Simulation summary

Calculations on Cu5ZnGe (C2/c) with DFT-r2SCAN yield a number of electrons in occupied 4p states per Ge atom of 3.4 and an E_F-referenced center of mass of the occupied Ge 4p partial DOS of -4.14 eV.
Calculations on NaSrI3 (P-6) with DFT-HSE06 yield a calculated minimum vertical gap between the valence and conduction bands of 4.76 eV, a calculated E_gap with SO coupling of 4.15 eV and a calculated min. direct gap (incl. SOC) of 4.43 eV.
With r²SCAN+U, we obtain for PaPu4O10 (I4/m) a total magnetic moment per atom of 1.1 μB per atom.
Calculations on Tl2LaAcSe4 (P2/m) with r²SCAN+rVV10 yield a number of electrons in occupied 6d states per Ac atom of 1.8, a number of electrons in occupied 5f states per Ac atom of 0.5, a mean energy of the filled actinium 5f states measured from the valence band edge of -2.74 eV, a number of electrons in occupied 4p states per Se atom of 4.6 and a mean energy of the filled selenium 4p states measured from the valence band edge of -2.00 eV.
With r²SCAN+rVV10, we obtain for Tl3Sc3US8 (R-3m) a number of electrons in occupied 6s states per Tl atom of 1.9, a mean energy of the filled thallium 6s states measured from the valence band edge of -4.95 eV, a number of electrons in occupied 6p states per Tl atom of 0.9, a number of electrons in occupied 3d states per Sc atom of 1.6, a number of electrons in occupied 6d states per U atom of 2.4 and a number of electrons in occupied 5f states per U atom of 2.9.
Calculations on Rb3Ca2PbF9 (P-3m1) with DFT-HSE06 yield a calculated minimum vertical gap between the valence and conduction bands of 6.48 eV, a calculated E_gap with SO coupling of 5.88 eV and a calculated min. direct gap (incl. SOC) of 5.96 eV.
With r²SCAN+U, we obtain for CaY2MoO6 (P1) a total magnetic moment per atom of 0.0 μB per atom.
With DFT-r2SCAN, we obtain for GdTaSi (P4/nmm) a reflectivity (450 nm) of 47 %, a reflectivity (550 nm) of 49 %, a reflectivity (633 nm) of 48 % and a reflectivity (650 nm) of 48 %.